DFT results

formula	space group	system	functional	remark	stretching force constant between Al and O (the nearest O) [eV/Å²]	stretching force constant between Al and O (the 2nd nearest O) [eV/Å²]	stretching force constant between Al and O (the 3rd nearest O) [eV/Å²]	stretching force constant between Al and O (the 4th nearest O) [eV/Å²]	stretching force constant between Al and O (the 5th nearest O) [eV/Å²]	stretching force constant between Al and O (the 6th nearest O) [eV/Å²]
bixbyite In2O3	Ia-3	Al on In's site, S6-symmetric In site, charge +2	DFT (PBEsol)	rough, as an atom is too loosely held to be harmonic	7.7	6.8	8.0	0.9	0.2	0.7